{"formula": "AlCuF6", "sg": "R-3", "xc": "SevenNet-l3i5 (machine-learned potential)", "elastic stiffness coefficient c44 [GPa]": 57.67, "Poisson's ratio (Hill)": 0.101, "aggregate compressional wave velocity V_P [km s⁻¹]": 5.056, "v_t (polycrystal) [km s⁻¹]": 3.369, "θ_D from elastic constants [K]": 485.9}
{"formula": "Al3 Ti4", "sg": "P6/mmm", "xc": "EAM (force field)", "remark": "doubtful: it relaxed to a cell whose proportions differ from the given one's by over 8%", "elastic stiffness coefficient c44 [GPa]": 31.02, "Poisson's ratio (Hill)": 0.340, "aggregate compressional wave velocity V_P [km s⁻¹]": 6.849, "v_t (polycrystal) [km s⁻¹]": 3.372, "θ_D from elastic constants [K]": 440.4}
{"formula": "Pd1 Sc2 Ti1", "sg": "P4/mmm", "xc": "MACE-MPA-0 (machine-learned potential)", "elastic stiffness coefficient c44 [GPa]": 35.58, "Poisson's ratio (Hill)": 0.378, "aggregate compressional wave velocity V_P [km s⁻¹]": 4.505, "v_t (polycrystal) [km s⁻¹]": 1.995, "θ_D from elastic constants [K]": 251.0}
{"formula": "Cu2 Se4 Zn1 Zr1", "sg": "I-42m", "xc": "SevenNet-0 (machine-learned potential)", "elastic stiffness coefficient c44 [GPa]": 18.20, "Poisson's ratio (Hill)": 0.435}